DFT results

We ran PBE0 on Ba2Hf7O16 (space group R-3, no. 148) and found that its formation energy is -3.5 eV per atom.

When TaNb2B4 (space group Immm, no. 71) is calculated with r²SCAN, the formation energy is -0.8 eV per atom.

When PdSb3 (space group Im-3, no. 204) is calculated with r²SCAN, the formation energy is -0.2 eV per atom.

When Ba2MnSe3 (space group Pnma, no. 62) is calculated with r2SCAN+rVV10, the formation energy is -1.9 eV per atom.

We ran HSE on Al2SnO4F2 (space group Pnma, no. 62) and found that its formation energy is -2.8 eV per atom.

When Y2Ge5 (space group Pmmn, no. 59) is calculated with r²SCAN, the formation energy is -0.6 eV per atom.

We ran r²SCAN on NaCaPt4 (space group F-43m, no. 216) and found that its formation energy is -0.8 eV per atom.

We ran r²SCAN on GdMoB4 (space group Pbam, no. 55) and found that its formation energy is -0.6 eV per atom.